DFT results

PtPd2Au (P4/mmm); PET-MAD-S 1.6 (machine-learned potential); formation enthalpy 0.0 eV/atom
tetragonal AgPd2Mg (P4/mmm, no. 123); DFT-HSE06; formation enthalpy -0.6 eV/atom
Fe2CoPt2Ni (P4mm); rVV10 (remark: doubtful: it includes the strain energy of another functional's geometry); formation enthalpy -0.1 eV/atom
hexagonal Ag3Ni2Zr (P6/mmm, no. 191); PET-OMat-S (machine-learned potential); formation enthalpy 0.2 eV/atom
Mg2SnGeO6 (C2/m); r2SCAN+D3(BJ); formation enthalpy -2.2 eV/atom
hexagonal NbTi3Hf2N6 (P-6m2, no. 187); DFT-r2SCAN; formation enthalpy -1.7 eV/atom
rhombohedral Al4Ga3Sb7 (R3m, no. 160); DFT-r2SCAN; formation enthalpy -0.2 eV/atom
trigonal SnGe2O6 (P-31m, no. 162); DFT-PBEsol; formation enthalpy -1.7 eV/atom
trigonal InAl2P2Bi (P3m1, no. 156); PET-OMAD-S (machine-learned potential); formation enthalpy -0.2 eV/atom
monoclinic GaInSTe2 (Cc, no. 9); DFT (LDA) (remark: doubtful: it includes the strain energy of another functional's geometry); formation enthalpy -0.4 eV/atom
tetragonal InCs2Br5 (P4/mmm, no. 123); SevenNet-l3i5 (machine-learned potential); formation enthalpy -1.5 eV/atom
MgBeC4 (Cmmm); DFT-PBEsol; formation enthalpy 0.7 eV/atom
rhombohedral ThSrBr6 (R-3, no. 148); DFT-PBEsol; formation enthalpy -2.0 eV/atom
monoclinic Sr2CoI6 (C2/m, no. 12); r2SCAN+rVV10; formation enthalpy -1.6 eV/atom
monoclinic Hf3Ba3Sb5P (Cm, no. 8); r2SCAN+SOC (remark: doubtful: it includes the strain energy of another functional's geometry); formation enthalpy -1.0 eV/atom
hexagonal NaGeAs (P63mc, no. 186); DFT-PBEsol; formation enthalpy -0.3 eV/atom